DFT results

* wurtzite GaN, cadmium–phosphorus complex (Cd_Ga–P_N), charge 0, spin 1/2, about Cs symmetry, nucleus: Ga with 4 N at 1.92 to 1.96 Å, 5.04 Å from the atom with the most spin, mean of 2 alike: r2SCAN on HSE06 geometries (remark: rough, as it's sensitive to the k-mesh; the isotropic part lacks core polarization; in a test radical the isotropic part was over 25% off the all-electron value) A_iso(⁶⁹Ga) -13.8 MHz, axial hyperfine coupling constant b of ⁶⁹Ga (with A∥ = a + 2b) 2.02 MHz
* β-Ga2O3, gallium-site technetium, charge +2, spin 1, on the Ga site with 6 O at a mean 2.00 Å, about C1 symmetry, nucleus: Ga with 4 O at 1.81 to 1.91 Å, 3.41 Å from the atom with the most spin: DD-PBE0 on HSE06 geometries (remark: the isotropic part lacks core polarization) A_iso(⁶⁹Ga) 12.2 MHz, axial hyperfine coupling constant b of ⁶⁹Ga (with A∥ = a + 2b) 1.67 MHz